DFT results

| compound | system | theory | remark | increase in infrared intensity per cell (equivalent single line of the same height) [km/mol] |
|---|---|---|---|---|
| OH-terminated α-cristobalite SiO2(101) with 4.9 single Si-OH groups per nm² | gain peak (mostly the symmetric C-H stretch of CH3 bonded to N) in the infrared difference spectrum (after less before, reacting groups only, field normal to the surface, 20 cm-1 line width) of the step O-H* + Hf(NEtMe)4 → O-Hf(NEtMe)3* + HNEtMe, slab model with a cell area of 1.6 nm² | r2SCAN+rVV10 | not checked against measurements; the product may have lower forms | 120 |
| H–Si(100)(2×1) with one Si–H bond per dimer atom | gain peak (mostly the symmetric C-H stretch of CH3 bonded to N) in the infrared difference spectrum (after less before, reacting groups only, field normal to the surface, 20 cm-1 line width) of the step Si-H* + Hf(NEtMe)4 → Si-NEtMe* + HfH(NEtMe)3, slab model with a cell area of 1.2 nm² | r2SCAN+rVV10 | not checked against measurements; this method's intensities are noisy on Si and Ge, and weak ones by twofold or more; the product may have lower forms | 12 |
| HfO2(-111) (monoclinic, clean surface) | gain peak (mostly the antisymmetric C-H stretch of CH3 bonded to Si) in the infrared difference spectrum (after less before, reacting groups only, field normal to the surface, 20 cm-1 line width) of the step SiMe3(NMe2) → SiMe3* + NMe2*, slab model with a cell area of 1.3 nm² | r2SCAN+rVV10 | not checked against measurements; the product may have lower forms | 19 |
| hydroxylated α-Al2O3(0001), with 15.3 bridging OH per nm² | gain peak (mostly the O-H stretch of hydrogen-bonded OH bonded to two Al; the highest in wavenumber of 3 such) in the infrared difference spectrum (after less before, reacting groups only, field normal to the surface, 20 cm-1 line width) of the step O-H* + MoF6 → O-MoF5* + HF, 1.4 nm² cell | r2SCAN+rVV10 | not checked against measurements; the product may have lower forms | 73 |
| β-Si3N4(0001) with 6.0 NH2 and 6.0 NH per nm² | gain peak (mostly the symmetric N-H stretch of weakly hydrogen-bonded NH2 bonded to Si) in the infrared difference spectrum (after less before, reacting groups only, field normal to the surface, 20 cm-1 line width) of the step N-H* + MoF6 → N-MoF5* + HF, 1.5 nm² cell | r2SCAN+rVV10 | not checked against measurements; the product may have lower forms | 19 |
| Ge(100)-(2×1), with one H on each dimer atom | gain peak (mostly the rock of CH3 bonded to N; the 2nd highest in wavenumber of 3 such) in the infrared difference spectrum (after less before, reacting groups only, field normal to the surface, 20 cm-1 line width) of the step Ge-H* + Hf(NMe2)4 → Ge-Hf(NMe2)3* + HNMe2, 1.3 nm² cell | r2SCAN+rVV10 | not checked against measurements; this method's intensities are noisy on Si and Ge, and weak ones by twofold or more; the product may have lower forms | 3.7 |